BaAu2Bi2 (P4/nmm) / r²SCAN+rVV10 / energy width of the hyperbolic regime: 0.00 eV / chroma √(a*² + b*²): 5 / lightness L*: 77 / a*: 1 / b* (yellowness/blueness): 5 / minimum plasma energy over polarizations: 2.48 eV
sodium fluoroberyllate (R-3, no. 148) / r²SCAN+rVV10 / calculated energy band gap: 7.2 eV
Ba₃Ge₂C₆H₃ (R3m, no. 160) / r²SCAN / cell volume per atom: 16 Å^3/atom
NaSeO₂F (Cc, no. 9) / r²SCAN / ΔEf: -1.6 eV/atom
Tl₂CuIn₃S₆ (R3m, no. 160) / r²SCAN / ε_inf: 9.72 / lowest optical phonon frequency: 18 cm-1 / maximum zone-center phonon frequency with LO-TO splitting: 364 cm-1 / largest principal refractive index: 3.25 / mean Born effective charge Z* of indium: 3.89 e
CuBO₂ (I-42d, no. 122) / HSE06 / calculated smallest direct gap: 3.09 eV / calculated density: 5.50 g/cc / energy above the convex hull of competing phases: 217 meV/atom
Nb3GeC (Cmcm), wavelength: 633, thickness: 10 / PBEsol, from the optical spectrum / Drude plasma energy ħω_p: 3.55 eV
Li₄MoO₅ (Cc, no. 9), gap: HSE06, wavelength: 1550, thickness: 500 / r²SCAN+rVV10 with independent particles and HSE06's gap, at long wavelengths / long-wavelength refractive index (IPA): 2.16 / static birefringence Δn (IPA): 0.144
NaLiSi₂C₄ (P3m1, no. 156) / r²SCAN / net spin moment: 0.0 Bohr magnetons per atom
lutetium orthotantalate (P2₁, no. 4) / r²SCAN / ΔEf: -3.5 eV/atom
LiMg2Si (F-43m) / r²SCAN / cell volume per atom: 18 Å^3/atom
cadmium thioindate (I-4, no. 82) / r²SCAN / ΔEf: -0.8 eV/atom
Ca2SeS (R-3m) / HSE06 / cell volume per atom: 25 Å^3/atom
BaCu4S3 (Cmcm) / a learned potential, Reuss's bound at 300 K, on a structure that the potential relaxed and DFT didn't / Reuss bulk modulus at room temperature from a machine-learning interatomic potential: 56.9 GPa
SrZn (P6₃/mmc, no. 194) / r²SCAN / energy width of the hyperbolic regime: 0.00 eV / chroma √(a*² + b*²): 4 / lightness L*: 77 / a*: -1 / b* (yellowness/blueness): -4 / minimum plasma energy over polarizations: 1.71 eV
Sm₂Hf₂O₇ (Fd-3m, no. 227) / r²SCAN / calculated density: 8.63 g/cc / energy above the convex hull of competing phases: -37 meV/atom